Simulation summary

When carbon at an interstitial site paired with a platinum substitutional (C_i–Pt_Si) in elemental silicon (Si) (charge -1, spin 1/2, about Cs symmetry, nucleus: Si with 1 C at 1.81 Å and 3 Si at 2.34 to 2.42 Å, 1.81 Å from the atom with the most spin) is calculated with HSE06 (remark: the isotropic part lacks core polarization), the ²⁹Si principal hyperfine coupling constant (smallest in magnitude) is 32.3 MHz, the middle principal silicon-29 HFC value by magnitude is 34.6 MHz and the largest-magnitude principal value of the ²⁹Si hyperfine tensor is 34.7 MHz.